First-principles data

LiCoF4 (space group Cmmm) was studied in r2SCAN meta-GGA (remark: not the ground state), where its calculated energy gap equals 1.25 eV. Cs2FeBrF6 (space group I4/mmm) (-2.4% uniaxial strain along [110]) was studied in HSE06 hybrid DFT, where its calculated energy gap equals 3.11 eV. Zn2Hg2CdS5 (space group R3m) was studied in r2SCAN meta-GGA, where its calculated energy gap equals 0.67 eV. Within M06-HF, CH4N2Te (space group P21/c) is found to have a calculated energy gap of 9.09 eV.